DFT results

crystal	system	theory	TS bond length of the new H-N bond [Å]	TS bond length of the new Ta-O bond [Å]	TS bond length of the scissile O-H bond [Å]	TS bond length of the scissile Ta-N bond [Å]
hydroxylated m-ZrO2(-111) (4.5 bridging OH nm⁻²)	reaction O-H* + Ta(NMe2)5 → O-Ta(NMe2)4* + HNMe2 (first ligand exchange), computational cell spanning 1.33 nm^2	r2SCAN+rVV10	1.59	2.17	1.05	2.22